First-principles data

DD-PBE0 on HSE06 geometries run on monoclinic hafnium oxide [P21/c], Nb(Hf)-V(O), charge +2, spin 1/2, on the O site with 3 Hf at a mean 2.08 Å, about C1 symmetry, nucleus: Hf with 6 O at 2.02 to 2.21 Å, 3.47 Å from the atom with the most spin (remark: hardly checked against measurements for such a metal; the isotropic part lacks core polarization) finished: isotropic ¹⁷⁷Hf hyperfine coupling a = 14.6 MHz, axial ¹⁷⁷Hf hyperfine coupling b (A∥ = a + 2b) = 5.45 MHz
hybrid DFT (HSE06) run on ordered Hf0.5Zr0.5O2 [Pc], Rh(Hf), polar orthorhombic phase, Hf and Zr in alternate (001) planes, charge -2, spin 1/2, about C1 symmetry, nucleus: Hf with 7 O at 2.07 to 2.24 Å, 3.55 Å from the atom with the most spin (remark: hardly checked against measurements for such a metal; the isotropic part lacks core polarization) finished: isotropic ¹⁷⁷Hf hyperfine coupling a = -1.10 MHz, axial ¹⁷⁷Hf hyperfine coupling b (A∥ = a + 2b) = 0.20 MHz
PBEsol on HSE06 geometries run on HfSiO4 [I41/amd], B on Si's site next to a vacancy of O, charge 0, spin 1/2, about Cs symmetry, nucleus: Hf with 7 O at 2.10 to 2.26 Å, with the most spin (remark: hardly checked against measurements for such a metal; the orbital term is left out, and may be large; the isotropic part lacks core polarization) finished: isotropic ¹⁷⁷Hf hyperfine coupling a = 178 MHz, axial ¹⁷⁷Hf hyperfine coupling b (A∥ = a + 2b) = 14.4 MHz